Calculated properties

According to r²SCAN on HSE06 geometries, Cu on Ge's site in diamond-cubic Ge (Fd-3m) (at the measured lattice, charge 0, spin 1/2, about Cs symmetry, nucleus: Ge with 4 Ge at 2.45 to 2.46 Å, 3.99 Å from the atom with the most spin, mean of 2 alike) (remark: probably depends on the cell's size; sensitive to the k-mesh; rough, as it's sensitive to the k-mesh; the isotropic part lacks core polarization) has an isotropic ⁷³Ge hyperfine coupling a of -6.54 MHz and an axial ⁷³Ge hyperfine coupling b (A∥ = a + 2b) of -2.26 MHz.